{"formula": "zinc blende MgO", "case": "lattice parameters set to ZnO values", "xc": "WC", "bulk modulus K [GPa]": 132, "experimental value": "unstrained MgO (Fm-3m): bulk modulus 160.3 GPa (ground-state structure, not zinc-blende)"}